formula; symmetry; system; functional; remark; energy relative to the R-3m phase [meV atom⁻¹]
Mg3ZnO4; P4/mmm; -; DFT (PBEsol); -; -2.46
hexagonal GaP; P6_3/mmc, no. 194; -; GFN1-xTB (tight binding); -; 254.6
4H-CSi; -; -; DFT-LDA; doubtful: it includes the strain energy of another functional's geometry; -649.5
4H-CGe; -; P63mc starting geometry (form 1); GFN1-xTB (tight binding); -; 79.25